Task: estimate the HSE06 result for triclinic C10H8N2O4S in No. 2.
Answer: theoretical VBM–CBM gap 3.15 eV

Q: What does r2SCAN+U give for monoclinic LaMoO4 in No. 15?
A: The absolute value of eQV_zz/h at the molybdenum nucleus is 2.17 MHz and the highest NQR transition frequency for Mo is 0.634 MHz.